DFT-r2SCAN predicts that the orthorhombic BaGa₂B₂O₇ (100) surface [Cmcm] has a specific surface energy of 1.1 J/m^2.
DFT-r2SCAN predicts that the trigonal barium magnesium chloride BaMg₂Cl₆ (101̄1) surface [P3̄1m] has a specific surface energy of 0.2 J/m^2.
r2SCAN+D4 gives the rhombohedral Bi₃AsTe₆ (101̄7) surface [R3m] a specific surface energy of 0.3 J/m^2.
DFT-r2SCAN predicts that the (10-10) surface of NiSc7Br12 [R-3] has a specific surface energy of 0.2 J/m^2.